{"formula": "a-SiOₓ (x = 1.75, Si40O70 model)", "case": "reaction Si-O + HCl → Si-Cl + H-O of one molecule with one Si-O bond, at one 1.62 Å bond picked as typical, with the attacked Si bonded to 3 O and 1 Si, and the leaving O to 2 Si at an angle of 156° to the bond, before the molecule comes", "xc": "r2SCAN+rVV10", "remark": "the glass is a bond-switching model", "Bader charge of the attacked Si [e]": 2.52, "Bader charge of the leaving O [e]": -1.63}
{"formula": "FSG dielectric (SiOF) with [F] = 7 at.% (Si36F8O68)", "case": "reaction Si-F + H2S → Si-SH + HF of one molecule with one Si-F bond, at one 1.58 Å bond picked for a low transition state and for a low product, with the attacked Si bonded to 1 F and 3 O, and the leaving F to 1 Si, at the transition state", "xc": "r2SCAN+rVV10", "remark": "the glass is a bond-switching model", "Bader charge of the attacked Si [e]": 3.17, "Bader charge of the leaving F [e]": -0.79, "Bader charge of the molecule's S [e]": -0.41, "Bader charge of the transferred H [e]": 0.43}
{"formula": "non-crystalline TiSi2O6", "case": "reaction Si-O + NH3 → Si-NH2 + H-O of one molecule with one Si-O bond, bare glass, at a typical 1.6 Å Si–O bond, attacked Si bonded to 4 O, leaving O to 1 Si and 2 Ti at 100° and 151° to the bond", "xc": "r2SCAN+rVV10", "remark": "a learned potential made the glass", "Bader charge of the attacked Si [e]": 3.24, "Bader charge of the leaving O [e]": -1.49}
{"formula": "non-crystalline Si2N2O", "case": "reaction Si-O + H2S → Si-SH + H-O of one molecule with one Si-O bond, before the molecule approaches, at one typical 1.61 Å bond: attacked Si has 1 O and 3 N neighbours, leaving O has 2 Si neighbours at 163° to the bond", "xc": "r2SCAN+rVV10", "remark": "a learned potential made the glass", "Bader charge of the attacked Si [e]": 3.12, "Bader charge of the leaving O [e]": -1.64}
{"formula": "Si40C44H60 model of a-SiC:H at 42 at% H", "case": "reaction Si-C + HCl → Si-Cl + H-C of one molecule with one Si-C bond, at one 1.89 Å bond picked for a low product, with the attacked Si bonded to 4 C, and the leaving C to 1 H and 3 Si at angles of 84°, 113° and 116° to the bond, at the transition state", "xc": "r2SCAN+rVV10", "remark": "the glass is a bond-switching model", "Bader charge of the attacked Si [e]": 2.76, "Bader charge of the leaving C [e]": -1.80, "Bader charge of the molecule's Cl [e]": -0.65, "Bader charge of the transferred H [e]": 0.24}
{"formula": "a-Si:H (10% H, H12Si108 cell)", "case": "reaction Si-H + CH3OH → Si-OCH3 + H2 of one molecule with one Si-H bond, at one 1.5 Å bond picked as typical, with the attacked Si bonded to H at 1.50, Si at 2.38, Si at 2.39 and Si at 2.41 Å, and the leaving H to 1 Si, in the product", "xc": "r2SCAN+rVV10", "remark": "a learned potential made the glass", "Bader charge of the attacked Si [e]": 0.76, "Bader charge of the molecule's O [e]": -1.39}
{"formula": "amorphous organosilica (SiCOH) with a quarter of its siloxane linkages replaced by Si-CH2-Si (represented by Si32C16O48H32)", "case": "reaction Si-C + CH3OH → Si-OCH3 + H-C of one molecule with one Si-C bond, at the top of the barrier for cleaving one typical 1.86 Å bond between the attacked Si center with 2 O and 2 C ligands and a leaving C connected to 2 H and 2 Si at 108, 110 and 118 degrees to that bond", "xc": "r2SCAN+rVV10", "remark": "the glass is a bond-switching model", "Bader charge of the attacked Si [e]": 3.06, "Bader charge of the leaving C [e]": -1.22, "Bader charge of the molecule's O [e]": -1.29, "Bader charge of the transferred H [e]": 0.39}
{"formula": "non-crystalline Al2SiO5", "case": "reaction Si-O + HCl → Si-Cl + H-O of one molecule with one Si-O bond, at one Si–O bond, 1.6 Å long, picked to give a low transition state, the attacked Si bound to 4 O and the leaving O bound to 1 Si and 1 Al at 115° to the bond, once reacted", "xc": "r2SCAN+rVV10", "remark": "a learned potential made the glass; other bonds change too; the molecule falls apart with no barrier; the attacked bond doesn't fully break", "Bader charge of the attacked Si [e]": 3.22, "Bader charge of the leaving O [e]": -1.51, "Bader charge of the molecule's Cl [e]": -0.79, "Bader charge of the transferred H [e]": 0.68}
{"formula": "borophosphosilicate glass with a 3:2:14 molar ratio of boron to phosphorus to silicon (model composition Si28B6P4O75)", "case": "reaction Si-O + HBr → Si-Br + H-O of one molecule with one Si-O bond, transition state for one 1.62 Å Si–O bond chosen for a low TS energy, attacked Si bonded to 4 O, leaving O bonded to 2 Si with a bond angle of 137°", "xc": "r2SCAN+rVV10", "remark": "the glass is a bond-switching model", "Bader charge of the attacked Si [e]": 3.14, "Bader charge of the leaving O [e]": -1.48, "Bader charge of the molecule's Br [e]": -0.66, "Bader charge of the transferred H [e]": 0.64}
{"formula": "organosilicate glass (SiCOH) with one methyl group to each Si (modelled as Si22C22O33H66)", "case": "reaction Si-CH3 + HBr → Si-Br + CH4 of one molecule with one Si-CH3 bond, at one 1.84 Å bond picked as typical, with the attacked Si bonded to 3 O and 1 C, and the leaving C to 3 H and 1 Si at angles of 109°, 112° and 112° to the bond, with the molecule beside it, before it reacts", "xc": "r2SCAN+rVV10", "remark": "the glass is a bond-switching model", "Bader charge of the attacked Si [e]": 3.15, "Bader charge of the leaving C [e]": -0.76, "Bader charge of the molecule's Br [e]": -0.29, "Bader charge of the transferred H [e]": 0.26}
{"formula": "amorphous Y2Si2O7", "case": "reaction Si-O + HF → Si-F + H-O of one molecule with one Si-O bond, at one 1.67 Å bond picked as typical, with the attacked Si bonded to 4 O, and the leaving O to 2 Si at an angle of 123° to the bond, in the product", "xc": "r2SCAN+rVV10", "remark": "a learned potential made the glass; other bonds change too", "Bader charge of the attacked Si [e]": 3.23, "Bader charge of the leaving O [e]": -1.46, "Bader charge of the molecule's F [e]": -0.89, "Bader charge of the transferred H [e]": 0.63}
{"formula": "Si30C10O55H30 supercell representing OSG (SiCOH) with 1 terminal methyl per 3 Si", "case": "reaction Si-O + HBr → Si-Br + H-O of one molecule with one Si-O bond, at one 1.63 Å bond picked for a low product, with the attacked Si bonded to 3 O and 1 C, and the leaving O to 2 Si at an angle of 151° to the bond, before the molecule comes", "xc": "r2SCAN+rVV10", "remark": "the glass is a bond-switching model", "Bader charge of the attacked Si [e]": 3.15, "Bader charge of the leaving O [e]": -1.65}